Relaxed structures from a DFT study of the ligand transfer F* + TiCl4 → Cl* + TiFCl3, which hands Cl to a top Ga atom (originally bonded to 3 N and 3 F) on GaN(0001), with three F for every four top Ga atoms

They can include metastable forms and reference structures, such as a clean host or a free molecule. Learned potentials proposed many of the starting structures, and made any amorphous part.

A slab (Cl4F12Ga64H12N64Ti), relaxed in r2SCAN+rVV10 with the first 76 atoms held:
157
Lattice="12.7081 0 0 -6.3541 11.0056 0 0 0 30" pbc="T T F"
H 1.577 0.924 6
H 4.777 0.924 6
H 7.931 0.924 6
H 11.131 0.924 6
H 0 3.655 6
H 6.354 3.655 6
H -1.6 6.427 6
H 1.6 6.427 6
H 4.754 6.427 6
H 7.954 6.427 6
H -3.177 9.158 6
H 3.177 9.158 6
N 1.592 0.915 7.02
N 4.763 0.915 7.02
N 7.946 0.915 7.02
N 11.117 0.915 7.02
N 0 3.672 7.02
N 3.177 3.668 6.953
N 6.354 3.672 7.02
N 9.531 3.668 6.953
N -1.585 6.418 7.02
N 1.586 6.418 7.02
N 4.769 6.418 7.02
N 7.94 6.418 7.02
N -3.177 9.175 7.02
N 0 9.171 6.953
N 3.177 9.175 7.02
N 6.354 9.171 6.953
Ga 0 1.834 7.64
Ga 6.354 1.834 7.64
Ga 3.177 1.913 7.603
Ga 9.531 1.913 7.603
Ga -1.657 4.546 7.603
Ga 1.657 4.546 7.603
Ga 4.697 4.546 7.603
Ga 8.011 4.546 7.603
Ga -3.177 7.337 7.64
Ga 3.177 7.337 7.64
Ga 0 7.416 7.603
Ga 6.354 7.416 7.603
Ga -4.834 10.049 7.603
Ga -1.52 10.049 7.603
Ga 1.52 10.049 7.603
Ga 4.834 10.049 7.603
N 0 1.834 9.559
N 3.177 1.834 9.559
N 6.354 1.834 9.559
N 9.531 1.834 9.559
N -1.589 4.586 9.559
N 1.589 4.586 9.559
N 4.766 4.586 9.559
N 7.943 4.586 9.559
N -3.177 7.337 9.559
N 0 7.337 9.559
N 3.177 7.337 9.559
N 6.354 7.337 9.559
N -4.766 10.088 9.559
N -1.589 10.088 9.559
N 1.589 10.088 9.559
N 4.766 10.088 9.559
Ga 1.589 0.917 10.197
Ga 4.766 0.917 10.197
Ga 7.943 0.917 10.197
Ga 11.12 0.917 10.197
Ga 0 3.668 10.197
Ga 3.177 3.668 10.197
Ga 6.354 3.668 10.197
Ga 9.531 3.668 10.197
Ga -1.589 6.42 10.197
Ga 1.588 6.42 10.197
Ga 4.765 6.42 10.197
Ga 7.943 6.42 10.197
Ga -3.177 9.171 10.197
Ga 0 9.171 10.197
Ga 3.177 9.171 10.197
Ga 6.354 9.171 10.197
N 7.939 0.923 12.138
N 11.1 0.908 12.142
N -0.026 3.668 12.108
N 3.205 3.665 12.116
N 6.354 3.658 12.141
N 9.535 3.668 12.143
N -1.586 6.43 12.135
N 1.619 6.414 12.101
N 4.773 6.418 12.135
N 7.956 6.428 12.149
N 3.163 9.148 12.145
N -0.016 9.165 12.132
N 1.585 0.939 12.151
N 4.771 0.896 12.154
N -3.185 9.185 12.167
N 6.356 9.197 12.176
Ga 1.589 4.57 12.691
Ga 0.039 7.32 12.747
Ga -0.029 1.85 12.769
Ga 3.197 1.85 12.782
Ga 6.35 1.826 12.81
Ga 9.521 1.841 12.811
Ga -1.591 4.6 12.798
Ga 4.775 4.586 12.799
Ga 7.943 4.573 12.775
Ga 3.184 7.309 12.807
Ga 6.35 7.34 12.764
Ga -3.156 7.352 12.806
Ga -4.752 10.128 12.827
Ga -1.582 10.071 12.841
Ga 1.565 10.088 12.765
Ga 4.724 10.086 12.797
N 1.587 4.532 14.556
N 0.127 7.276 14.641
N -0.079 1.872 14.692
N 3.223 1.876 14.724
N -1.59 4.617 14.742
N 4.782 4.59 14.749
N 7.934 4.579 14.719
N 6.355 7.353 14.714
N 1.532 10.083 14.686
N 6.345 1.822 14.753
N 9.509 1.849 14.765
N -3.145 7.347 14.767
N 3.202 7.274 14.764
N -1.569 10.037 14.832
N 4.672 10.06 14.779
N -4.755 10.188 14.839
Ga 7.962 6.409 15.213
Ga 6.329 9.214 15.238
Ga 1.566 1.12 15.331
Ga 0.049 3.733 15.345
Ga 3.125 3.734 15.346
Ga 3.051 9.107 15.328
Ga 4.772 0.908 15.397
Ga 7.926 0.9 15.374
Ga 11.083 0.926 15.387
Ga 6.357 3.651 15.383
Ga 9.536 3.692 15.384
Ga 1.619 6.261 15.425
Ga 4.788 6.398 15.417
Ga -1.454 6.458 15.389
Ga 0.022 9.03 15.396
Ga -3.169 9.159 15.491
F 1.498 2.594 16.628
F 0.152 5.343 16.612
F 2.876 5.155 16.67
F -1.272 7.853 16.705
F 7.895 6.669 17.048
F 7.962 0.686 17.117
F 4.421 0.81 17.125
F 11.443 0.834 17.109
F 6.271 3.742 17.134
F 9.657 3.999 17.114
F 6.315 9.096 17.073
Cl 1.765 8.478 17.211
Cl 5.072 6.641 17.749
Cl -3.634 9.226 17.8
Ti 7.107 7.85 18.447
F 6.398 8.952 19.582
Cl 7.932 6.494 19.921

A slab (ClF11Ga64H12N64), relaxed in r2SCAN+rVV10 with the first 76 atoms held:
152
Lattice="12.7081 0 0 -6.3541 11.0056 0 0 0 30" pbc="T T F"
H 1.577 0.924 6
H 4.777 0.924 6
H 7.931 0.924 6
H 11.131 0.924 6
H 0 3.655 6
H 6.354 3.655 6
H -1.6 6.427 6
H 1.6 6.427 6
H 4.754 6.427 6
H 7.954 6.427 6
H -3.177 9.158 6
H 3.177 9.158 6
N 1.592 0.915 7.02
N 4.763 0.915 7.02
N 7.946 0.915 7.02
N 11.117 0.915 7.02
N 0 3.672 7.02
N 3.177 3.668 6.953
N 6.354 3.672 7.02
N 9.531 3.668 6.953
N -1.585 6.418 7.02
N 1.586 6.418 7.02
N 4.769 6.418 7.02
N 7.94 6.418 7.02
N -3.177 9.175 7.02
N 0 9.171 6.953
N 3.177 9.175 7.02
N 6.354 9.171 6.953
Ga 0 1.834 7.64
Ga 6.354 1.834 7.64
Ga 3.177 1.913 7.603
Ga 9.531 1.913 7.603
Ga -1.657 4.546 7.603
Ga 1.657 4.546 7.603
Ga 4.697 4.546 7.603
Ga 8.011 4.546 7.603
Ga -3.177 7.337 7.64
Ga 3.177 7.337 7.64
Ga 0 7.416 7.603
Ga 6.354 7.416 7.603
Ga -4.834 10.049 7.603
Ga -1.52 10.049 7.603
Ga 1.52 10.049 7.603
Ga 4.834 10.049 7.603
N 0 1.834 9.559
N 3.177 1.834 9.559
N 6.354 1.834 9.559
N 9.531 1.834 9.559
N -1.589 4.586 9.559
N 1.589 4.586 9.559
N 4.766 4.586 9.559
N 7.943 4.586 9.559
N -3.177 7.337 9.559
N 0 7.337 9.559
N 3.177 7.337 9.559
N 6.354 7.337 9.559
N -4.766 10.088 9.559
N -1.589 10.088 9.559
N 1.589 10.088 9.559
N 4.766 10.088 9.559
Ga 1.589 0.917 10.197
Ga 4.766 0.917 10.197
Ga 7.943 0.917 10.197
Ga 11.12 0.917 10.197
Ga 0 3.668 10.197
Ga 3.177 3.668 10.197
Ga 6.354 3.668 10.197
Ga 9.531 3.668 10.197
Ga -1.589 6.42 10.197
Ga 1.588 6.42 10.197
Ga 4.765 6.42 10.197
Ga 7.943 6.42 10.197
Ga -3.177 9.171 10.197
Ga 0 9.171 10.197
Ga 3.177 9.171 10.197
Ga 6.354 9.171 10.197
N 4.755 0.933 12.101
N 7.937 0.901 12.118
N 3.154 3.698 12.124
N 6.336 3.677 12.143
N -1.59 6.401 12.134
N 4.776 6.432 12.143
N 1.592 6.456 12.131
N -3.158 9.152 12.149
N -0.011 9.178 12.112
N 3.192 9.177 12.113
N 6.391 9.16 12.142
N 1.567 0.912 12.169
N 11.136 0.933 12.166
N 0.01 3.645 12.169
N 9.501 3.65 12.15
N 7.951 6.402 12.169
Ga 6.346 1.825 12.738
Ga 3.174 1.855 12.74
Ga 1.583 10.062 12.747
Ga 4.792 10.076 12.745
Ga 9.509 1.81 12.791
Ga -1.602 4.557 12.766
Ga 1.578 4.632 12.784
Ga 4.736 4.598 12.779
Ga 7.921 4.566 12.835
Ga -3.163 7.317 12.818
Ga 6.368 7.335 12.819
Ga -0.015 7.361 12.765
Ga 3.193 7.36 12.783
Ga -4.729 10.076 12.818
Ga -1.575 10.119 12.774
Ga 0.003 1.83 12.895
N 6.356 1.809 14.641
N 3.184 1.901 14.631
N 9.459 1.762 14.745
N -1.627 4.512 14.682
N 4.692 4.608 14.734
N 1.577 4.731 14.725
N -0.04 7.394 14.69
N 3.213 7.402 14.719
N 1.577 10.014 14.659
N 4.824 10.041 14.653
N -1.548 10.193 14.68
N 7.871 4.521 14.844
N -3.133 7.282 14.787
N 6.378 7.328 14.783
N -4.666 10.051 14.786
N -0.006 1.813 15.017
Ga 7.841 0.795 15.295
Ga 6.204 3.583 15.291
Ga 3.087 3.668 15.349
Ga -1.501 6.338 15.317
Ga 1.573 6.583 15.339
Ga 3.181 9.251 15.345
Ga 11.014 0.805 15.374
Ga 1.749 0.899 15.421
Ga 4.737 0.997 15.432
Ga 9.513 3.6 15.365
Ga 4.757 6.439 15.367
Ga 7.954 6.391 15.421
Ga -3.001 9.153 15.362
Ga 6.409 9.178 15.361
Ga 0.045 3.787 15.465
Ga -0.052 9.22 15.466
F 6.605 0.079 16.658
F 3.181 0.358 16.691
F 5.059 2.701 16.655
F 1.893 3.124 16.736
F -0.309 5.374 16.68
F -1.662 8.61 16.702
F 3.449 10.847 16.657
F 9.926 3.342 17.074
F 4.494 6.273 17.107
F 6.311 9.661 17.066
F 8.089 6.433 17.175
Cl 1.582 8.066 17.196
